Computed values

Crystal; Symmetry; Case; Theory; Surface energy [J/m2]
aluminum orthoborate; C2/c, no. 15; (11-1) facet; r2SCAN meta-GGA; 1.2